When the [Ni(H2PO4)2(H2O)4] species in an aqueous medium (octahedral, triplet, ligand bound by 2 phosphoryl O, protonated at phosphoryl O ×4; ligand, in any protonation state: phosphate) is calculated with B3LYP-D4/C-PCM with no outer waters, the shortest bond length from Ni to the ligand's phosphoryl O is 2.069 Å, the longest bond length from Ni to the ligand's phosphoryl O is 2.093 Å, the shortest nickel–water bond length is 2.095 Å and the largest Ni–O_w bond distance is 2.107 Å.

When C at an interstitial site of the Σ5 (210)[001] symmetrical tilt boundary in CsCl-structured NiAl (one solute atom per 0.73 nm²) is calculated with r2SCAN (remark: not checked against measurements; the host has moments that may be an artifact), the ΔW_sep per solute atom (Rice-Wang), solute at the most stable site of either fracture surface, negative for embrittlement is -0.68 eV, the change in work of separation per area, solute in the most favourable surface site on either side of the fracture is -0.15 J/m2 and the solute segregation energy to the free surface of NiAl, interstitial bulk reference, most favourable site on either fracture surface (negative favours segregation) is -2.65 eV.

When Ti2ReB2 in No. 127 (r2SCAN structure) is calculated with HSE06 + Boltzmann transport with a constant relaxation time (remark: the same calculation in r2SCAN missed its lab check on Hall coefficients for a constant mean free path; a component's sign depends on the scattering that is assumed; so anisotropic that a polycrystal's value can lie far from the mean), the ordinary low-field Hall coefficient R_H for B ∥ a at 295 K (negative for electrons) is 0.584 ×10⁻¹⁰ m³/C, the low-field ordinary Hall coefficient R_H at 295 K for B ∥ c is 2.86 ×10⁻¹⁰ m³/C and the low-field ordinary Hall constant at 295 K, averaged over field directions (positive if hole-like) is 1.34 ×10⁻¹⁰ m³/C.

When a nearest-neighbor Au(Si)–F(i) pair in silicon (Si) (charge 0, C1 symmetry, local vibrational mode: the only one found about its light atoms, mainly a stretch of Si-F) is calculated with r2SCAN (remark: the ground state's spin is unsure; further local modes may be missing), the KE(defect F)/KE(mode) is 0.63, the kinetic energy distribution (KED) fraction for one silicon atom 1.61 Å from the defect's fluorine is 0.37 and the angular deviation from ⟨111⟩ of the motion of the fluorine atom in the defect is 6 °.

We ran r2SCAN on a threefold-coordinated Si atom (O_3≡Si•) near the interface of SiO2 on Si(001) (model 3) (3.6 Å into the amorphous SiO2 from interface 2, total charge 0, reaction: Si• + HCl → Si-Cl + H) (remark: one path at one site in one model; the released atom ends up bonded, not free; only H's modes are counted, with one too many at the saddle; not checked against measurements) and found that its ZPE(TS) − ZPE(initial state), H isotope is 0.057 eV, its change in forward barrier height due to zero-point energy, deuterated is 0.040 eV, its zero-point energy correction to the reverse barrier for hydrogen is -0.052 eV, its ΔZPE of the reverse barrier with deuterium is -0.037 eV, its zero-point energy correction to the reaction energy, with hydrogen is 0.109 eV and its zero-point energy correction to the reaction energy, with deuterium is 0.077 eV.

We ran r²SCAN with HSE06 band edges on a Si(O) center in corundum (aluminum oxide) (with the pure elements as reservoirs) (remark: an unsure finite-size correction; not checked against measurements) and found that its ΔH_f (E_F = E_VBM + E_g/2) is 11.88 eV and its lowest-formation-energy charge state at midgap is 4 e.

When the aqueous cleavage of the Si-O bond of Si(OH)2-O in the ring Si(OH)2O(Si(OH)2O) (a cluster model of strained SiO2) by OH⁻ (3 further explicit waters, etchant at 1 mol/L, associative path) is calculated with PBE0-D3(BJ)/SMD//B3LYP-D4 (remark: this method missed its lab check), the ΔG of the reactant complex vs. separated reactants (25 °C) is -38.5 kJ/mol, the ΔG_TS1 vs. isolated reactants (Si–O bond making plus 2 H transfers, T = 25 °C) is 2.2 kJ/mol, the Gibbs energy of the addition intermediate at 25 °C measured from the isolated reactants is -60.0 kJ/mol, the ΔG of TS2 vs. separated reactants (Si–O cleavage, 25 °C) is -56.5 kJ/mol and the Gibbs free energy of the product complex relative to the separated reactants at 25 °C is -111.9 kJ/mol.

We ran PBEsol on (Al, H) co-doped rutile TiO2 (1 Ti-site Al and 1 interstitial H in 8 f.u.) (lowest arrangement found, (110) film clamped to the lattice of MoO2, space group P1) (remark: not checked against measurements) and found that its strain energy with respect to the stress-free structure is 147.9 meV per formula unit, its mean in-plane stress σ_∥ (tension positive) is -6.7 GPa, its strain applied to the film plane via the basal-plane lattice parameter (tension positive) is 5.64 % and its c-parameter misfit strain imposed on the film plane (+ tensile, − compressive) is -5.50 %.

We ran LDA on Hf-substituted rutile TiO2 (6 Hf_Ti per 8-f.u. cell) (one quasi-random cell, stress-free, space group Cm, the ideal rutile cell's axes a ≤ b) (remark: not checked against measurements) and found that its unit-cell edge length a is 4.742 Å, its b-axis lattice constant is 4.742 Å, its c is 3.125 Å, its V/f.u. is 35.13 Å3 and its max. cell-angle deviation from 90° is 0.3 °.

We ran r²SCAN ΔSCF on an a-InGaZnO4 model prepared by cooling at 3 K/ps (defect-free, quenched sample 5) (remark: such values missed their lab check; a learned potential made the glass) and found that its shift in mean XPS binding energy difference (O 1s − In 3d), referenced to crystalline In2O3 is 0.18 eV, its shift in mean XPS binding energy difference (O 1s − Ga 2p), referenced to crystalline β-phase Ga2O3 is -0.25 eV and its shift in mean XPS binding energy difference (O 1s − Zn 2p), referenced to crystalline ZnO is -0.17 eV.

When an isolated pair of neutral C and Si atoms (lowest electronic state found, spin-unrestricted) is calculated with scalar-relativistic r²SCAN, the ⟨S²⟩(R = 0.07 Å) is 2.00, the ⟨S²⟩(R = 0.1 Å) is 2.00, the ⟨S²⟩(R = 0.125 Å) is 2.00, the ⟨S²⟩(R = 0.15 Å) is 0.01, the ⟨S²⟩(R = 0.2 Å) is 0.00 and the ⟨S²⟩(R = 0.25 Å) is 0.00.

We ran LDA on 3-layer H-MoTe2 with AbA CaC AbA stacking (sites lettered from the bottom, anions in capitals, in an applied vertical field D/ε0, positive upward, atoms held fixed, steps are vacuum above minus below, without the applied field's own drop) (remark: not checked against measurements) and found that its electrostatic potential step Δφ at 2 V/nm is 3796.1 mV.

We ran LAK on r²SCAN geometries on an O atom (bonded to 1 Ga and 2 Zn at 1.82 to 1.92 Å) in amorphous Ga-Zn oxide (Ga:Zn = 1:2) (defect-free, quenched sample 2) (remark: such values missed their lab check; a learned potential made the glass; the sign means little, as η is near 1) and found that its NQCC C_Q for ¹⁷O is 5.25 MHz.

When W(CO)5(NH3)⁻(g) → W(CO)5⁻(g) + NH3(g) is calculated with ωB97M-V//ωB97X-D3(BJ) (remark: not checked against measurements), the E_diss at 0 K is 0.00 eV.

When molybdenum disulphide (MoS2) in No. 194 (2H polytype, in tension along [2-1-10], other stresses relaxed) is calculated with r²SCAN+rVV10, the separation of the molybdenum–sulfur neighbours most extended by the load at 0% applied tensile strain is 2.404 Å, the separation of the molybdenum–sulfur neighbours most extended by the load at 1% applied tensile strain is 2.409 Å, the separation of the molybdenum–sulfur neighbours most extended by the load at 2.5% applied tensile strain is 2.418 Å, the separation of the molybdenum–sulfur neighbours most extended by the load at 5% applied tensile strain is 2.433 Å, the separation of the molybdenum–sulfur neighbours most extended by the load at 7.5% applied tensile strain is 2.448 Å and the separation of the molybdenum–sulfur neighbours most extended by the load at 10% applied tensile strain is 2.463 Å.

When the reaction HF(g) → F(surface) + 1/2 H2(g) on initially bare diamond(100), with symmetric dimers (2×1), after adsorbing 7.9 F per nm² (1.01 nm² cell) is calculated with r²SCAN+rVV10 (remark: this method missed its lab check on metals; r2SCAN+rVV10's magnetism here may be an artefact), the cumulative average reaction energy up to this coverage, starting from zero is -1.16 eV.

We ran rev-vdW-DF2 on the reaction AlH2(Cp)* → AlH2* + (Cp)* on Al-terminated θ-CuAl2(001) (remark: this method puts whole depositions too far uphill) and found that its Δ_rE for separately adsorbed species is -0.16 eV.

When SiH4(ads) → SiH3(ads) + H(ads) on Si-terminated NiSi2(111) is calculated with optB88-vdW//rev-vdW-DF2 (remark: not checked against measurements), the Δ_rE for separately adsorbed species is -0.71 eV.

When Cl2 adsorbed on Ru(0001) precovered with 1 ML H in fcc hollows (coverage 0.99 per nm², intact) is calculated with vdW-DF2 (remark: not checked against measurements; at best metastable, as a reacted form is lower in r2SCAN+rVV10), the adsorption energy, negative when adsorption is favourable is -0.28 eV.

When the gas-phase DEA channel SnCl3(NH2) + e⁻ → SnCl3⁻ + NH2 is calculated with B2GP-PLYP-D3(BJ)//ωB97X-D3(BJ) (remark: not checked against measurements), the reaction threshold energy from thermochemistry at 0 K is -1.15 eV.

When the reaction Si-C + H2O → Si-OH + H-C of one molecule with one Si-C bond in non-crystalline SiCN hydrogenated to 21 at.% H (cell formula Si46N32C26H28) (at one 1.91 Å bond picked for a low product, with the attacked Si bonded to 2 N and 2 C, and the leaving C to 1 H and 3 Si at angles of 84°, 114° and 122° to the bond, before the molecule comes) is calculated with r²SCAN+rVV10 (remark: the glass is a bond-switching model), the QTAIM charge of the attacked Si center is 2.94 e and the Bader charge on the leaving C atom is -2.09 e.

We ran r²SCAN+rVV10 on the reaction Hf(NMe2)4 → Hf(NMe2)3* + NMe2* (dissociative adsorption) on bare Al(111) facet (1.10 nm² cell) and found that its ΔE_ZPE of adsorption, prior to reaction is 0.03 eV and its ZPE contribution to the overall reaction energy, from the separated reactants to the product is 0.00 eV.

When Ni on Hf's site in monoclinic HfO2 in P21/c (charge -2, spin 1, about C1 symmetry, nucleus: Ni with 4 O at 1.97 to 2.20 Å, part of the defect and with the most spin) is calculated with DD-PBE0 on HSE06 geometries (remark: not checked against measurements), the ⁶¹Ni quadrupole coupling constant is 7.41 MHz.

When a Ge(P) center in In4AsP3 in No. 215 (an ordered alloy) is calculated with DD-RSH-CAM (remark: this method missed its lab check), the most positive stable charge state is 0.00 e and the lowest stable net charge is -1 e.

We ran r²SCAN+rVV10 on H adsorbed on the clean m-WO3(001) surface (coverage 0.92 per nm²) (remark: not checked against measurements; the gap nearly closes, so it's sensitive to the cell and method) and found that its adsorption energy, negative when adsorption is favourable is -2.82 eV and its ΔE_ads relative to ½ H2(g) is -0.48 eV.

When an H atom (neighbours Zn at 1.72 Å (which has 4 O), In at 2.30 Å (6 O); nearest O at 2.40 and 2.52 Å) with the most spin in its sphere at interstitial H (charge 0; as H on metal; nearest metals Zn at 1.7 Å, In at 2.3 Å, Zn at 2.4 Å, Zn at 2.6 Å and In at 3.2 Å) in a-InZnO (In:Zn = 2:1) is calculated with r2SCAN (remark: a learned potential made the glass; the structure isn't a minimum in HSE06; this form is never the stable one in HSE06), the A_iso(¹H) is 803 MHz, the ¹H HFCC (smallest-magnitude principal component) is 801 MHz, the principal ¹H hyperfine coupling constant of intermediate magnitude is 803 MHz and the A_max(¹H) (hyperfine principal value of largest magnitude) is 805 MHz.

When an ordered monolayer of the silanetriol C12H28O3Si (O-H* + R-Si(OH)3 → O-Si(OH)2R* + H2O, R = dodecyl) on 4H-SiC(0001), with one OH on each top Si atom (4.07 molecules per nm², 1 per cell) is calculated with optB88-vdW on rev-vdW-DF2 geometries (remark: not checked against measurements; on the hexagonally stacked one of this polytype's two terraces; the silanes aren't cross-linked), the energy change per molecule on reaction of the gas with the uncoated surface (negative if energy is released) is -1.85 eV.

We ran LAK on r²SCAN geometries on a Ga atom (neighbours O at 1.83, 1.91, 1.91, 1.92 and 2.15 Å; nearest metal Ga at 2.96 Å; 4.05 Å from the defect) at an O vacancy (charge +1; the missing O was bonded to 3 Ga; nearest metals Ga at 1.7 Å, Ga at 2.0 Å, Ga at 2.3 Å, Ga at 3.1 Å and Ga at 3.2 Å) in amorphous form of Ga2O3 (remark: not checked against measurements; a learned potential made the glass; the isotropic part lacks core polarization; this form is never the stable one in HSE06) and found that its Fermi contact term of the ⁶⁹Ga nucleus is 35.7 MHz, its principal value of A(⁶⁹Ga) with the smallest magnitude is 34.2 MHz, its principal ⁶⁹Ga hyperfine coupling constant of intermediate magnitude is 34.3 MHz and its gallium-69 principal hyperfine parameter A of largest magnitude is 38.5 MHz.

When the aqueous cleavage of the Si-N bond of SiCl(OH)2-NHSiH3 (a cluster model of nitride with leftover Cl) by OH⁻ (3 further explicit waters, etchant at 1 mol/L, associative path) is calculated with PBE0-D3(BJ)/SMD//B3LYP-D4 (remark: this method missed its lab check), the ΔG of the reactant complex vs. separated reactants (25 °C) is -23.7 kJ/mol, the first transition-state free energy with respect to infinitely separated reactants (silicon–oxygen bond formation and hydrogen transfer, 25 °C) is 40.1 kJ/mol, the Gibbs energy of the addition intermediate at 25 °C measured from the isolated reactants is -19.6 kJ/mol, the Gibbs free energy of TS2 (Si–N bond cleavage with 2 H transfers) relative to the separated reactants at 25 °C is 43.2 kJ/mol and the Gibbs free energy of the product complex relative to the separated reactants at 25 °C is -51.5 kJ/mol.

When the aqueous cleavage of the Ge-N bond of Ge(OH)3-NHGeH3 (a cluster model of germanium oxynitride) by acid hydrolysis with H3O⁺ (3 further explicit waters, etchant at 1 mol/L, associative path) is calculated with ωB97M-V/SMD//B3LYP-D4 (remark: this method missed its lab check; the change with temperature is unreliable), the Gibbs free energy of activation ΔG‡ at 80 °C for the greatest climb from the reactants or any previously reached minimum is 49.1 kJ/mol, the log10 of the reaction rate per bond in 1/s from the Eyring equation at 80 °C with 1 M etchant is 5.6, the Gibbs free energy of activation ΔG‡ at 160 °C for the greatest climb from the reactants or any previously reached minimum is 63.8 kJ/mol and the log10 of the reaction rate per bond in 1/s from the Eyring equation at 160 °C with 1 M etchant is 5.3.

We ran RPBE//rev-vdW-DF2 on AlBrCl2 adsorbed on Al-terminated γ-TiAl(110) (remark: the same calculation in rev-vdW-DF2 missed its lab check) and found that its surface binding energy of the adsorbate, E_b (negative if bound) is -1.23 eV and its formation energy ΔE_f with respect to solid aluminum and gaseous HBr, HCl and H2 is -4.13 eV.

When gaseous WBr5 (10 Pa in 100 Pa of N2) is calculated with unimolecular rate theory on PBE0-D3(BJ) (remark: the same calculation in ωB97M-V missed its lab check on main-group rates; spin-orbit coupling is treated only roughly), the log10 of the upper-bound overall first-order rate of one-step unimolecular decomposition in s⁻¹ at 100 °C is -11.0, the log10 of the upper-bound overall first-order rate of one-step unimolecular decomposition in s⁻¹ at 200 °C is -5.3, the log10 of the upper-bound overall first-order rate of one-step unimolecular decomposition in s⁻¹ at 300 °C is -1.8, the log10 of the upper-bound overall first-order rate of one-step unimolecular decomposition in s⁻¹ at 400 °C is 0.4 and the T(k_tot,upper = 0.01 s⁻¹) for one-step unimolecular decomposition is 295 °C.